DFT results

According to HSE12s, Sr2CaRuO6 (I4/m) (-1.6% biaxial strain in the (001) plane) has a net moment of 0.20 μB/atom. At the DFT-HSE06 level, SrPd3Ge (Imma) shows a computed band gap of 0.00 eV. At the DFT-PBEsol level, Al3B3Sb4As2 (P3m1, no. 156) (ε_biax = -2.4% in the (0001) plane, all other strains zero) shows a computed band gap of 0.00 eV. According to DFT-HSE06, ordered In0.2Ga0.8P0.4As0.6 (Imm2, no. 44) has a computed band gap of 1.35 eV. According to vdW-DF3-opt1, Ti2Si2MoC5 (P3m1, no. 156) has a volume of 11.9 Å³/atom. According to PBEsol+DMFT, TiIr (P4/mmm) (-1.6% uniaxial strain along [001]) has a computed band gap of 0.00 eV. Measurements on unstrained TiIr (phase not stated) find a band gap of 0 eV (a metal, no gap). At the BLYP+D3 level, Mg2SnZnO4 (P2/m, no. 10) shows a computed band gap of 0.84 eV. According to DFT-PBEsol, Sc2InN (R-3m, no. 166) has an energy of formation of -1.30 eV/atom.